α-cristobalite SiO$_2$ (101) with 4.9 Q3 silanols/nm², after 2.5 HCl/nm² was added, one impact of a neutral 25 eV Ar atom, incident along the normal, on a line that passes 1.64 Å from O 0.3 Å below the top and 1.97 Å from H at the top, slab at 0 K
functional: r2SCAN molecular dynamics
remark: one trajectory, not a mean
max. Ar depth relative to the highest host atom (positive below, negative above): 1.50 angstrom
projectile–Cl d$_{min}$ over the whole run: 2.68 angstrom
projectile–H d$_{min}$ over the whole run: 1.93 angstrom
projectile–O d$_{min}$ over the whole run: 1.82 angstrom
projectile–Si d$_{min}$ over the whole run: 1.70 angstrom

vacuum-separated ZrO$_2$ (001) slab containing 6 cation layers and constructed from the monoclinic structure (space group P21/c), 2×1 surface cell, unpassivated surfaces, 2 Ga_Zr and 1 V_O per 54 Å² supercell, dopants in the central layers of the slab
functional: one-shot HSE06 on r2SCAN+rVV10 orbitals and geometries
remark: not checked against measurements; the doped film is only metastable
solution energy per gallium atom from β-Ga$_2$O$_3$, releasing monoclinic ZrO$_2$: 0.935 eV per Ga

clean monoclinic HfO$_2$(001) surface, Si atom (in Cl3Si; bonded to 3 Cl, and to O of the surface) of reacted SiCl4 (split into Cl3Si (on Hf and O) and Cl (on Hf)), areal coverage of 0.95 per square nanometer
functional: r2SCAN on r2SCAN+rVV10 geometries
remark: the surface is metastable, as it has a lower form; includes a rearrangement of the slab; other products may be lower
Si Bader charge (ground state): 2.99 e
atoms-in-molecules (AIM) charge on Si with the core vacancy present and its charge counted: 2.64 e
change in adsorbate Bader electron population from the ground state to the core-hole state (overestimates electron transfer): 0.29

the reaction N2O* → NO* + N* on Ir(111) precovered with 3.1 acac per nm², 1.61 nm² cell, acac: acetylacetonate
functional: rev-vdW-DF2
remark: this method missed its lab check on clean surfaces' barriers; the layer has a lower arrangement that the search missed; the barrier may be far too high, as the path may not begin at the reactant's lowest pose; the search may have missed a lower arrangement of the layer; the clean surface's cell may differ in width
TS energy shift, covered minus clean surface, gas-referenced: 0.34 eV

LiF(100), ligand transfer F* + Htfac → tfac* + HF (tfac = trifluoroacetylacetonate), which hands tfac to a top Li atom (originally bonded to 5 F), 1.18 nm² cell
functional: RPBE//r2SCAN+rVV10
remark: not checked against measurements; the ligand ends on another atom
overall reaction energy, separated reactants to separated products: 1.26 eV

cubic TaC (space group Fm-3m, No. 225), calcium substitutional on tantalum
functional: PBEsol on r2SCAN geometries
remark: not checked against measurements
solution energy of Ca relative to bulk Ca and bulk Ta: 1.87 eV

ZrO$_2$ (polar orthorhombic, No. 29) doped with V on 3.12% of cation sites and N on 1.56% of anion sites, zero stress, single Zr$_{31}$VO$_{63}$N SQS cell, homogeneous polarization switching with polar and spacer layers interchanged
functional: HSE06 on r2SCAN+rVV10 geometries
calculated bandgap (at the transition state): 4.0 eV

near-interface Hf-O bond in monoclinic HfO$_2$(001) on a-SiO$_2$, 0.1 Å into the monoclinic HfO2 from interface 2, total charge 0, reaction: among the atoms of Hf-O + H2, a step that breaks Si-O and H-H and forms Si-H, Si-O and O-H
functional: HISS
remark: one path at one site in one model; a more direct path may be much lower; not checked against measurements
relative energy of the transition state (zero: separated neutral site and H$_2$ gas molecule): 2.31 eV

ordered Hf$_{0.5}$Zr$_{0.5}$O$_2$ (space group Pc, No. 7), aluminum substitutional on hafnium next to a fluorine substitutional on oxygen, polar orthorhombic phase, alternating Hf/Zr (001) layers, charge state +1, S = 1/2, O site coordinated by 2 Hf and 1 Zr (average distance 2.11 Å), approximately C1 symmetry
functional: r2SCAN on HSE06 geometries
remark: a lower, rearranged state exists
total aluminum spin population: -0.01 electrons
total fluorine spin population: 0.01 electrons
total hafnium spin population: -0.01 electrons
total oxygen spin population: 1.03 electrons
total zirconium spin population: -0.02 electrons

Cr adatom on bare AlN(10-10)
functional: transition-state theory on HSE06//r2SCAN+rVV10 with r2SCAN+rVV10's prefactor
remark: the same calculation in r2SCAN+rVV10 missed its lab check on barriers; assumes that the spin changes freely along the path
hop frequency per pathway in the second easiest direction at 25 °C: 6e-05 s⁻¹
hop frequency per pathway in the second easiest direction at 100 °C: 0.17 s⁻¹
hop frequency per pathway in the second easiest direction at 250 °C: 1500 s⁻¹
hop frequency per pathway in the second easiest direction at 400 °C: 220000 s⁻¹

cleavage of the Si–N bond in the silicon nitride model cluster Si(NHSiH$_3$)(NH$_2$)$_2$-NHSiH$_3$ by aqueous HF$_2$⁻ in the presence of NH$_4$⁺, 3 extra explicit H2O, [preassociated etchant] = 1 M, associative mechanism
functional: ωB97M-V/SMD//B3LYP-D4
remark: this method missed its lab check; probably overstates the barrier, as another protonated group would leave first; ωB97M-V's Si-N barriers are far below those from measured etch rates
Gibbs free energy barrier at 25 °C (largest rise from the reactants or any preceding minimum): 46.2 kJ mol⁻¹
log10(k$_{Eyring}$/s⁻¹) per bond at 25 °C with 1 mol/L pre-associated etchant: 4.7

fluorinated monoclinic ZrO2(-111), with 18.0 F per nm², ligand transfer F* + AlH(CH3)2 → H* + AlF(CH3)2, which hands H to a top Zr atom (originally bonded to 5 F and 3 O), 1.33 nm² cell
functional: r2SCAN+rVV10
remark: this method missed its lab check on barriers; a higher saddle may lie on the way; a lower path may exist; the saddle may be that of another motion; the starting site has a lower form; the surface is metastable, as it has a lower form
activation barrier relative to the adsorbed state: 0.82 eV
saddle-point energy relative to the separated reactants: -0.90 eV
E$_a$,rev (from the adsorbed products): 0.27 eV

amorphous Ga-Zn oxide (Ga:Zn = 1:5), Zn atom (bonded to 3 O; to 4 O without the defect; 1.94 Å from the defect) at an O vacancy (charge 0; the missing O was bonded to 5 Zn; nearest metals Zn at 1.9 Å, Zn at 2.0 Å, Zn at 2.1 Å, Zn at 2.4 Å and Zn at 2.6 Å)
functional: DFT-r2SCAN
remark: not checked against measurements; a learned potential made the glass; with the core hole its sign may differ
Zn 1s binding energy shift in the initial-state approximation, relative to the Zn mean in the pristine film: 0.76 eV
initial-state Zn 1s core-level binding energy shift relative to the same atom in the defect-free structure: 0.58 eV

the reaction O2* → 2 O* on Ru(10-15) precovered with 2.4 Me-amd per nm², 1.69 nm² cell, Me-amd: N,N'-dimethylacetamidinate
functional: harmonic transition-state theory on optB88-vdW//rev-vdW-DF2
remark: the same calculation in rev-vdW-DF2 missed its lab check on clean surfaces' barriers
log10 of the backward rate constant in site⁻¹ s⁻¹ at 300 °C and unit coverages: -17.6

In-Zn-O in the amorphous phase (In:Zn at. ratio 1:2), In atom (bonded to 5 O; 3.12 Å from the defect) at interstitial H (charge -1; as a hydroxyl; nearest metals Zn at 2.5 Å, Zn at 2.5 Å, In at 2.7 Å, In at 2.9 Å and Zn at 3.0 Å)
functional: HSE06 on r2SCAN geometries
remark: such values missed their lab check, which had only other elements; a learned potential made the glass; it may ionize in a larger cell; metals trap two of the electrons, and in HSE06 such forms are almost never as stable as charge +1; includes a lasting rearrangement of the glass
¹¹⁵In quadrupolar coupling constant C_Q: -118 MHz

amorphous In-Zn oxide (In:Zn = 5:1), mean spectrum of 8 random O atoms, defect-free, quenched sample 3, 1 eV broadening, energy scale calibrated to ZnO's measured peak
functional: r2SCAN with half a core hole
remark: not checked against measurements; a learned potential made the glass
O K-edge absorption intensity at the top of peak 1 of 2 (as a cross section): 0.99 Mb
cross section at the 2nd of 2 maxima in the O K-edge NEXAFS: 0.88 Mb

Si–Si oxidation reaction between the HO$_2$⁻ anion and the Si(SiH$_3$)F$_2$–SiH$_3$ molecular cluster model of silicon in water, multistep oxidation, 1 extra explicit water, 1 M etchant
functional: r2SCAN-D4/SMD//B3LYP-D4
remark: this method missed its lab check; no saddle was found, so a constrained structure stands in for it; with so few waters the separated reactants lie too high, so the etchant seems too reactive
Gibbs free energy of the first transition state (Si-O bond formation) relative to the separated reactants at 25 °C: 20.2 kJ mol⁻¹

4H-SiC (space group P63mc), Sc on Si's site next to interstitial F, 4H polytype, charge -1, spin 1/2, on the quasi-cubic site of Si, about C1 symmetry, nucleus: C with 4 Si at 1.87 to 1.90 Å, 2.69 Å from the atom with the most spin
functional: r2SCAN on HSE06 geometries
remark: this charge is never the stable one; in a test radical the isotropic part was over 25% off the all-electron value
isotropic ¹³C hyperfine coupling constant: 36.4 MHz
anisotropic ¹³C HFC A$_{aniso}$ (A∥ = A$_{iso}$ + 2A_aniso): 9.25 MHz

Si$_2$Cl$_6$* dissociation to SiCl$_2$SiCl$_3$* + Cl* over F-precovered (13.2 nm⁻²), Si-terminated C54-TiSi$_2$(111), supercell area of 1.36 nm²
functional: harmonic transition-state theory on r2SCAN+rVV10//rev-vdW-DF2
remark: the same calculation in rev-vdW-DF2 missed its lab check on clean surfaces' barriers; the layer has a lower arrangement that the search missed; the surface itself rearranges; counts from the reactant's rearranged layer; the top may be too high, as its layer is in a higher form than the reactant's; the search may have missed a lower arrangement of the layer; may include a further rebuilding of the surface; the layer is metastable; the barrier may be too low, as DFT didn't follow the whole path; may be too fast, as any rise to the separated fragments isn't counted
log10 of the reactive sticking coefficient at 300 °C, neglecting site blocking by the layer: -11.5

fluorinated rutile SnO2(110), with 4.7 terminal F and 4.7 bridging F per nm², etch step *SnF2 + HCl(g) → *SnF2-Cl + H (on 1 O) (HCl splitting its H-Cl bond), at a site with one Sn that starts bonded to O at 2.02, O at 2.02, O at 2.03, O at 2.03, F at 2.08 and F at 2.08 Å, 1.29 nm² cell
functional: rev-vdW-DF2//r2SCAN+rVV10
remark: not checked against measurements; may be too low, as electrons may enter the slab's coarsely sampled conduction band; sensitive to the slab's thickness
activation barrier relative to the adsorbed reactants: 1.32 eV
overall reaction barrier, taken as the greatest climb from any state to one after it: 1.32 eV

Ge–O bond cleavage in GeH(SiH$_3$)$_2$-OH (a cluster model of SiGe) by F⁻ in aqueous solution, 1 M etchant, 3 more waters treated explicitly, associative channel
functional: B3LYP-D4/C-PCM
remark: this method missed its lab check; rough, as its top isn't a saddle
ΔG(lower → upper point) at T = 25 °C using the barrier-determining pair from ωB97M-V: 87.3 kJ mol⁻¹

the aqueous cleavage of the Y-O bond of YF2(H2O)-OY(OH)2(H2O) (a cluster model of Y2O3) by HF2⁻, 3 further explicit waters, etchant at 1 mol/L, a path on which the metal first binds the new group
functional: LC-ωPBE-D3(BJ)/SMD//B3LYP-D4
remark: this method missed its lab check; the change with temperature is unreliable; another path, with a much lower barrier, may be taken instead; the metal has fewer neighbors than in many solids, so may react far more easily than its film; the metal may hold too few waters; ωB97M-V's barriers on metals are below measured ones; forms with a further bridge, which can be much lower, were left out
per-bond log10 TST rate (rate in s⁻¹) for 1 M etchant at T = 80 °C: 8.7

amorphous oxide with a metal composition of In:Ga:Zn = 1:1:2, O atom (bonded to 1 In, 1 Ga and 2 Zn; 3.74 Å from the defect) at an O vacancy (charge +2; the missing O was bonded to 1 Ga and 3 Zn; nearest metals Zn at 2.1 Å, Zn at 2.3 Å, Ga at 2.9 Å, Zn at 2.9 Å and Zn at 3.4 Å)
functional: HSE06 on r2SCAN geometries
remark: such values missed their lab check; a learned potential made the glass; the sign means little, as η is near 1
C_Q (e²qQ/h) of ¹⁷O: -3.06 MHz

amorphous In-Ga oxide (In:Ga = 1:5), O atom (bonded to 3 Ga; 3.91 Å from the defect) at interstitial H (charge -1; as H on metal; nearest metals Ga at 1.5 Å, In at 2.5 Å, Ga at 2.8 Å, Ga at 2.9 Å and Ga at 3.2 Å)
functional: DFT-r2SCAN
remark: not checked against measurements; a learned potential made the glass; usually not the lowest form at this charge; without the cell's charged background, about 0.2 eV higher per unit of positive charge; with the core hole its sign may differ
O 1s binding energy shift in the initial-state approximation, relative to the O mean in the pristine film: 0.46 eV
initial-state O 1s core-level binding energy shift relative to the same atom in the defect-free structure: 0.16 eV

decomposition of surface-bound N$_2$H$_4$ to surface-bound NH$_2$NH and H on Mo(110) with 5.3 coadsorbed Cl atoms per nm², supercell area of 1.12 nm²
functional: r2SCAN+rVV10//rev-vdW-DF2
remark: the same calculation in rev-vdW-DF2 missed its lab check on clean surfaces' barriers; the layer rearranges into a higher form than its reference, and a lower one may exist
intrinsic activation energy of the surface step, from the adsorbed reactant: 0.74 eV
reverse reaction barrier with respect to separately adsorbed products: 1.66 eV
TS energy shift, covered minus clean surface, gas-referenced: 0.43 eV

the reaction Hf(MeCp)(NH)* + H* → Hf(NH)* + MeCpH* on Hf/N-terminated HfN(100), MeCpH: 1-methylcyclopentadiene
functional: rev-vdW-DF2
remark: this method missed its lab check; the saddle is only one stage's, and another may be higher; a lower path, on which other bonds change too, may exist; DFT didn't follow the whole path
activation barrier with respect to the separately adsorbed reactants: 2.19 eV

amorphous Ga-Zn oxide (Ga:Zn = 1:1), Ga atom (bonded to 4 O; 3.44 Å from the defect) at interstitial H (charge -1; as H on metal; nearest metals Ga at 1.5 Å, Zn at 2.1 Å, Ga at 2.7 Å, Zn at 2.9 Å and Ga at 3.1 Å)
functional: HSE06 on r2SCAN geometries
remark: such values missed their lab check; a learned potential made the glass; usually not the lowest form at this charge
⁷¹Ga NMR quadrupolar coupling parameter C_Q: 13.9 MHz

O vacancy in amorphous In–Ga–O with a cation ratio In:Ga of 1:2, n = 32 electron-trap sites, E$_F$ = E$_{CBM}$
functional: DFT-HSE06
remark: a learned potential made the glass; not checked against measurements
proportion of sites with equilibrium charge state +2: 56 %
proportion of sites with equilibrium charge state 0: 44 %

Y$_2$O$_3$(111) (bixbyite, Ia-3, fluorinated surface, 3.1 F/nm²), reaction Y* + 3 F* + TMEDA(g) → Y vacancy + YF3(TMEDA)(g) (TMEDA = tetramethylethylenediamine) at a top Y atom (originally bonded to 3 O and 3 F), 1.94 nm² supercell
functional: ωB97M-V//r2SCAN+rVV10
remark: not checked against measurements
energy of the overall reaction per atom removed: 6.70 eV

amorphous oxide with a metal composition of In:Ga:Zn = 2:1:1, O atom (bonded to 3 In; 3.77 Å from the defect) at an O vacancy (charge +2; the missing O was bonded to 3 In and 1 Ga; nearest metals In at 2.2 Å, In at 2.3 Å, Ga at 2.4 Å, In at 2.5 Å and In at 3.3 Å)
functional: LAK on r2SCAN geometries
remark: such values missed their lab check; a learned potential made the glass; the sign means little, as η is near 1
C_Q (e²qQ/h) of ¹⁷O: 3.18 MHz

zinc blende AlAs (space group F-43m, No. 216), tellurium substitutional on arsenic next to an aluminum vacancy, charge -2, atom: Al with 3 As at 2.45 Å and 1 Te at 2.63 Å, 2.6 Å from the defect
functional: HSE06 ΔSCF on r2SCAN geometries
remark: such values missed their lab check, which had only other elements; one k-point can split like atoms by about 0.3 eV
Al 2p core-electron binding energy shift (ΔCEBE) relative to the pristine lattice: -0.41 eV

the reaction AlH3(N(CH3)3)* → AlH2(N(CH3)3)* + H* on Rh(111) precovered with 2.5 Me-amd per nm², 1.57 nm² cell, Me-amd: N,N'-dimethylacetamidinate
functional: harmonic transition-state theory on r2SCAN+rVV10//rev-vdW-DF2
remark: the same calculation in rev-vdW-DF2 missed its lab check on clean surfaces' barriers; it may split as it lands; the slab's lower magnetic state isn't used; may be too fast, as any rise to the separated fragments isn't counted
log10 of the forward rate constant in s⁻¹ at 200 °C: 12.1
log10 of the forward rate constant in s⁻¹ at 300 °C: 12.2
log10 of the forward rate constant in s⁻¹ at 400 °C: 12.3